First-principles data

Task: estimate the r2SCAN+rVV10 result for a free-standing (110) film of 5 cation layers cut from polar orthorhombic (Pmn21) HfO2 (indexed on a 3.4 × 5.1 × 3.8 Å cell, with 2 H2O taken up on each face per 47 Å² cell) (remark: not checked against measurements; sensitive to the arrangement of H).
Answer: average bond length of OH bonded to 2 cations on the surface with the lower vacuum level 2.12 Å and average Bader charge q(OH) at sites with 2 nearest-neighbour cations on the face of lower vacuum level -0.68 e

Task: estimate the r2SCAN+rVV10 result for an isolated slab with 6 metal-atom layers built from bulk ferroelectric Pca21 Hf0.5Zr0.5O2 in the (001) orientation (polar axis along c, alternating Hf/Zr layers, uptake of 2 H2O per 26 Å² on each face, face polarity labels taken from the as-cut slab) (remark: not checked against measurements; the film left that phase as it relaxed, and what it became depends on the search).
Answer: mean bond length ⟨d⟩ between OH and its 2 cation neighbours on the face with negative bound charge 2.10 Å, mean q_Bader of OH bound to 2 cations (P− surface) -0.66 e, ⟨d(M–H2O)⟩ for H2O bound to 1 cation on the P− face 2.21 Å and average Bader charge of H2O coordinated to 1 cation on the negatively polarized surface -0.01 e